Simulation summary

We ran vdW-DF-cx on a neutral Ge monovacancy (8-fold site) in tetragonal Ge$_3$Mg$_4$Sr (space group P4/mmm) (32-site supercell, all Δμ = 0 relative to the elemental phases) (remark: doubtful: it includes the strain energy of another functional's geometry) and found that its formation energy is 2.12 eV.